| crystal | symmetry | system | functional | calculated band gap [eV] |
|---|---|---|---|---|
| CsAuHgTe2 | Cmme | - | DFT (r2SCAN) | 1.0 |
| Cs2KCl3 | P-3m1 | at the lattice parameters of Cs2KBr3 | MS0 | 5.3 |